Computed values

r2SCAN+rVV10 predicts that an isolated HfO2(011) slab of 5 cation layers cleaved from the bulk polar orthorhombic Pmn21 phase (indexed on a 3.4 × 5.1 × 3.8 Å cell, in-plane lattice relaxed, with areas as cut, bare, faces named by its polarization as cut) (remark: this method missed its lab check; the film left that phase as it relaxed, and what it became depends on the search) has a change from the bulk in the spacing between cation layers 1 and 2 (counted from the polarization's positive face) of 3.9 %, a change from the bulk in the spacing between cation layers 2 and 3 (counted from the polarization's positive face) of 3.6 %, a change from the bulk in the spacing between cation layers 3 and 4 (counted from the polarization's positive face) of 3.6 % and a change from the bulk in the spacing between cation layers 4 and 5 (counted from the polarization's positive face) of 3.9 %. r2SCAN+rVV10 predicts that a freestanding Hf0.5Zr0.5O2 membrane with (101) faces and 6 cation layers, derived from the polar oIII polymorph (Pca2_1) (polarization along c, alternating Hf and Zr planes, 1 F⁻ adsorbed on the positive surface and as many O replaced by F on the negative surface per 37 Å² cell) (remark: not checked against measurements) has a change from the bulk in the spacing between cation layers 1 and 2 (counted from the polarization's positive face) of -10.0 %, a change from the bulk in the spacing between cation layers 2 and 3 (counted from the polarization's positive face) of 4.4 %, a change from the bulk in the spacing between cation layers 3 and 4 (counted from the polarization's positive face) of -4.4 %, a change from the bulk in the spacing between cation layers 4 and 5 (counted from the polarization's positive face) of 7.1 % and a change from the bulk in the spacing between cation layers 5 and 6 (counted from the polarization's positive face) of -10.1 %. r2SCAN+rVV10 predicts that a freestanding ZrO2 membrane with (001) faces and 6 cation layers, derived from the polar oIII polymorph (Pca2_1) (c as polar axis, both surfaces Cl-substituted, each with 1 × (2 Cl for one O) per 27 Å², P+ and P− faces as cut) (remark: not checked against measurements; the film left that phase as it relaxed, and what it became depends on the search) has a change from the bulk in the spacing between cation layers 1 and 2 (counted from the polarization's positive face) of -7.1 %, a change from the bulk in the spacing between cation layers 2 and 3 (counted from the polarization's positive face) of 6.6 %, a change from the bulk in the spacing between cation layers 3 and 4 (counted from the polarization's positive face) of -7.2 %, a change from the bulk in the spacing between cation layers 4 and 5 (counted from the polarization's positive face) of 6.6 % and a change from the bulk in the spacing between cation layers 5 and 6 (counted from the polarization's positive face) of -7.1 %.